* low-density amorphous InGaZnO₄ (5.53 g/cm³), O atom (bonded to 2 Ga and 1 Zn; 2.88 Å from the defect) at an O vacancy holding one H (charge -1; as H on metal; the missing O was bonded to 4 In; nearest metals In at 1.9 Å, In at 2.0 Å, In at 2.5 Å, In at 2.7 Å and Ga at 3.6 Å): r²SCAN (remark: not checked against measurements; a learned potential made the glass; metals trap two of the electrons, and in HSE06 such forms are almost never as stable as charge +1; includes a lasting rearrangement of the glass; without the cell's charged background, about 0.2 eV higher per unit of positive charge; with the core hole its sign may differ) initial-state O 1s binding-energy shift (relative to its element's mean in the defect-free film) -0.03 eV, initial-state O 1s binding-energy shift (relative to the same atom without the defect) -0.11 eV